Computed values

- magnesium gallium hafnium oxide MgGa$_{2}$HfO$_{6}$ (#146): r2SCAN Ga 4s orbital occupancy per atom 0.5, occupied Ga 4s band centre relative to the VBM -5.35 eV, Ga 4p orbital occupancy per atom 0.8, occupied Ga 4p band centre relative to the VBM -3.29 eV, Hf 5d orbital occupancy per atom 1.6, occupied Hf 5d band centre relative to the VBM -2.96 eV
- ordered FeTe$_{0.75}$Se$_{0.25}$ (#44): r2SCAN+rVV10 Fe 3d orbital occupancy per atom 6.6, DOS-weighted average of E − E$_{F}$ over occupied Fe 3d states -3.38 eV, Te 5s orbital occupancy per atom 1.9, DOS-weighted average of E − E$_{F}$ over occupied Te 5s states -11.71 eV, Te 5p orbital occupancy per atom 4.5, DOS-weighted average of E − E$_{F}$ over occupied Te 5p states -3.26 eV
- bismuth ruthenium oxide Bi$_{2}$RuO$_{6}$ (#136): r2SCAN O 2p orbital occupancy per atom 4.9, DOS-weighted average of E − E$_{F}$ over occupied O 2p states -3.66 eV
- Au$_{2}$AgGa intermetallic (#123): r2SCAN Au 5d orbital occupancy per atom 9.7, DOS-weighted average of E − E$_{F}$ over occupied Au 5d states -4.93 eV, Ag 4d orbital occupancy per atom 9.9, DOS-weighted average of E − E$_{F}$ over occupied Ag 4d states -4.60 eV, Ga 4s orbital occupancy per atom 1.3, DOS-weighted average of E − E$_{F}$ over occupied Ga 4s states -6.82 eV